Simulation summary

Q: What does r2SCAN+rVV10 with spin–orbit coupling give for V_Ge in free-standing monolayer GeS (puckered) (remark: such values missed their lab check)?
A: The E(0/+) - E_VBM is -0.29 eV, the donor ionization energy (0/+) is 2.25 eV, the defect level ε(+1/0) with respect to the vacuum level is -5.63 eV, the E(2−/0) - E_VBM is 1.33 eV, the E_CBM - E(2−/0) is 0.62 eV and the defect level ε(0/-2) with respect to the vacuum level is -4.00 eV.

Task: estimate the r2SCAN meta-GGA result for N on O's site in amorphous InGaZnO4 (cooled at 3 K/ps) (at an O site originally bonded to Zn at 1.98 Å, In at 2.15 Å, In at 2.17 Å, In at 2.19 Å, Fermi level at the conduction band minimum, against ½N2 and ½O2) (remark: a learned potential made the glass; not checked against measurements, and a related check on crystals missed; a single hole may be bound too weakly; one site in one model).
Answer: energy required to form the defect in charge state 0 5.13 eV